{"formula": "In₅As₃S₃", "sg": "Pmm2", "xc": "r2SCAN", "average volume per atom [Å3/atom]": 28.6}
{"formula": "ZnMg2S3", "sg": "P3m1", "xc": "vdW-DF", "average volume per atom [Å3/atom]": 23.1}
{"formula": "RuCaBa₂Se₆", "sg": "I4/m", "case": "ε_biax = -2.4% in the (001) plane", "xc": "r2SCAN", "largest on-site spin moment [Bohr magnetons]": 0.000, "E(ε) − E(0) [meV atom⁻¹]": 16.01, "direction-averaged in-plane stress σip (positive for tension) [GPa]": -4.115}
{"formula": "AlFe₃Ti₂", "sg": "P4/mmm", "case": "uniaxial [001] strain of +1%", "xc": "EAM (force field)", "E(ε) − E(0) [meV atom⁻¹]": 0.169, "longitudinal stress in uniaxial tension (+) or compression (−) [GPa]": 0.369}